Simulation summary

According to SCAN, cubic Co (cobalt metal) (#225) has a magnetic moment of 1.80 μB/atom. Experimentally, it has a saturation moment per atom of 1.7 μB (fcc, bulk phase value).
At the PBE level, rhombohedral Ta6Fe7 (#166) shows a magnetic moment of 0.68 μB/atom.
According to PBEsol, L10 NiPd (#123) has a magnetic moment of 0.53 μB/atom.
At the LDA level, the (110) surface of FePtNi2 (Pmmm) (6.3 Å film) shows a magnetic moment of 1.18 μB/atom.
According to PBE+rVV10L, tetragonal Ca2HfRuO6 (#87) has a magnetic moment of 0.20 μB/atom.
According to PBE, the (010) surface of Fe3Co (Cmmm) (4.0 Å film) has a magnetic moment of 2.48 μB/atom.
According to PBE, monoclinic Hf2TiVO8 (#8) has a magnetic moment of 0.08 μB/atom.
At the PBE level, a (100)-oriented monoclinic NiFe surface (#12) (t_film = 16.2 Å) shows a magnetic moment of 1.62 μB/atom.
At the PBEsol level, a (100) film of FeCoNi (about 12 Å thick ({0001} on the underlying hexagonal axes), with Pt for the outermost Co) shows a magnetic moment of 1.24 μB/atom.
At the LDA level, a free-standing 2D crystal of monoclinic MnFeCl4 (#12) (number of layers: 1) shows a magnetic moment of 1.50 μB/atom.
At the PBEsol level, orthorhombic Sc2MnS3 (#71) (remark: not the ground state) shows a magnetic moment of 0.69 μB/atom.
At the PBEsol level, a (110)-oriented tetragonal Fe2CoNi surface (#123) (t_film = 6.1 Å) shows a magnetic moment of 2.02 μB/atom.